{"compound": "Sr2GaTaO6", "space_group": "I4/m", "system": "N substituting for O (6-fold site), 1 in 24", "method": "r²SCAN", "remark": "doubtful: it includes the strain energy of another functional's geometry", "substitution energy [eV]": 5.6}
{"compound": "ordered W0.5Mo0.5N", "space_group": "P3m1", "system": "Cl_N center (site 3 of 4), 1 out of 16", "method": "r²SCAN", "substitution energy [eV]": 4.6}
{"compound": "ordered Mg0.5Zn0.5O", "space_group": "Pmn2_1", "system": "Mn_Zn center, 1 out of 8", "method": "PBE", "substitution energy [eV]": 0.2}
{"compound": "Sc2YN3", "space_group": "C2/m", "system": "O_N center (site 1 of 2), 1 out of 15", "method": "MS2", "remark": "doubtful: it includes the strain energy of another functional's geometry", "substitution energy [eV]": -3.3}